DFT results

[transition-state theory on r2SCAN+rVV10 (no better than guessing on published processes)] bare cobalt(0001) versus amorphous HfO2, OH coverage 6.7 nm⁻², initial uptake of MoO2Cl2 after the inhibitor (dimethylamino)trimethylsilane (100 Pa; a full layer wherever it stays), 10 Pa precursor partial pressure (remark: this method missed its lab check on sticking probabilities; first steps on ideal surfaces, not a film's selectivity; one patch of a glass that a learned potential made; this approach missed its lab check on selectivity; uptake on Co(0001) is rough): log10 of the Co(0001)/HfO2 uptake rate ratio at 250 °C = 2.0